{"formula": "low-density amorphous InGaZnO4 (5.53 g/cm³)", "case": "O atom (bonded to 1 In and 2 Ga at 1.85 to 2.19 Å), non-defective cell, melt-quench realization 1", "xc": "r2SCAN with semicore states", "remark": "such values missed their lab check; a learned potential made the glass", "quadrupole coupling C_Q of ¹⁷O [MHz]": 6.95}